When ordered Mg0.2Cd0.8Se in I-4 is calculated with r²SCAN+rVV10, the bulk elastic modulus is 53 GPa.
When MnCo5Al2 in I4/mmm is calculated with r2SCAN meta-GGA, the bulk elastic modulus is 190 GPa.